Within SCAN+rVV10, Ge3Sb2Se3Te3 [R3m] is found to have a density of states N(E) averaged over approximately EF ± 0.4 eV of 0.209 states/eV per atom.
Within rev-vdW-DF2, PbAsSe [Pnna] is found to have a density of states N(E) averaged over approximately EF ± 0.4 eV of 0.422 states/eV per atom.
Within GGA-PBEsol, Pd2PtFe [P3m1, no. 156] (spins tetrahedral) is found to have a density of states N(E) averaged over approximately EF ± 0.4 eV of 1.181 states/eV per atom, a highest spin magnetic moment among all atomic sites of 2.823 μB and a ΔE vs. the FM-start solution of 202.0 meV per Fe atom.
Within GAM, Nb4TiC3 [P63/mmc] is found to have a density of states N(E) averaged over approximately EF ± 0.4 eV of 0.685 states/eV per atom.
Within r²SCAN+D3(BJ), BiTe [P4/mmm] is found to have a density of states N(E) averaged over approximately EF ± 0.4 eV of 0.478 states/eV per atom.
Within r²SCAN, SnMnGe [I4mm, no. 107] (spins parallel) is found to have a density of states N(E) averaged over approximately EF ± 0.4 eV of 0.446 states/eV per atom, a spin polarization ratio near the Fermi energy of -15.33 % and a highest spin magnetic moment among all atomic sites of 3.054 μB.
AlIrNbLi [P4/nmm, no. 129] was studied in r²SCAN, where its density of states N(E) averaged over approximately EF ± 0.4 eV equals 0.518 states/eV per atom and its E − E(F-43m ordering) equals 457.4 meV/atom.
Within r²SCAN, Y4SiGeTe2 [Imma, no. 74] (Imma order with 62% unlike pairs) is found to have a density of states N(E) averaged over approximately EF ± 0.4 eV of 0.246 states/eV per atom and an E − E(P2/m ordering) of 55.05 meV/atom.
Within r²SCAN-L, Al6Mn [Cmcm, no. 63] (-2.4% uniaxial strain along [010], other dimensions held) is found to have a density of states N(E) averaged over approximately EF ± 0.4 eV of 0.315 states/eV per atom.
AlCuAu2Te4 [Aem2, no. 39] (at 0.5 GPa) was studied in rMS-RPBEl, where its density of states N(E) averaged over approximately EF ± 0.4 eV equals 0.516 states/eV per atom.
TaB12 [Fm-3m, no. 225] was studied in LDA, where its density of states N(E) averaged over approximately EF ± 0.4 eV equals 0.122 states/eV per atom.
Al4PtNiCo4Ir2Ti4 [I-42m, no. 121] (+2% uniaxial strain along [001]) was studied in BEEF-vdW, where its density of states N(E) averaged over approximately EF ± 0.4 eV equals 0.578 states/eV per atom, its spin polarization ratio near the Fermi energy equals 25.12 % and its highest spin magnetic moment among all atomic sites equals 0.999 μB.